Calculated properties

AlAs2Ga3Sb2 (Cm), (010) slab, slab thickness = 4.2 Å / HSE06 / computed smallest direct gap 2.228 eV
CsLiO4Se (F-43m), (110) slab, slab thickness = 14.4 Å / HSE06 / computed smallest direct gap 5.643 eV